DFT results

[r²SCAN on HSE06 geometries] monoclinic HfO₂ (P2₁/c, no. 14), Hf-site In complexed with O-site F (In_Hf–F_O), charge -1, spin 1/2, on the O site with 3 Hf at a mean 2.08 Å, about C1 symmetry, nucleus: O with 3 Hf at 2.10 to 2.16 Å and 1 In at 2.33 Å, 2.33 Å from the atom with the most spin (remark: this charge is never the stable one): e²qQ/h for ¹⁷O = -0.55 MHz, Voronoi spin population of the atom = 0.068 electrons